First-principles data

With SOGGA11, we obtain for In-site Cd in ordered CuIn0.5Ga0.5Te2 (space group No. 121) (1 out of 4) a substitution energy of 0.05 eV.

With r2SCAN+SOC, we obtain for the (010) surface plane of V9W (space group No. 11) (6.3 Å thin film) a density of states within about 0.2 eV of the Fermi level of 1.422 states/eV per atom.

With HSE06, we obtain for S2TeTl2 (space group No. 36) a computed band gap of 0.97 eV.

Calculations on Cd3Mg3S5Se (space group No. 6) with r²SCAN yield a lattice constant a of 7.109 Å, a lattice constant b of 4.111 Å and a lattice constant c of 10.09 Å.

With HISS, we obtain for the (100) surface of Ag2SnTe3 (space group Cmc21) (20.2 Å film) (remark: doubtful: it includes the strain energy of another functional's geometry) a surface energy of 0.15 J/m².

Calculations on Sr3SeTe2 (space group Immm) with HSEsol yield a computed band gap of 2.43 eV.

Calculations on the (110) surface plane of AgHfPd2 (space group No. 123) (9.6 Å thin film) with HSE06 yield a computed band gap of 0.00 eV.

Calculations on the (100) surface plane of CoNiPd (space group No. 12) (21.3 Å thin film) with PBEsol yield a net moment of 0.96 μB per atom.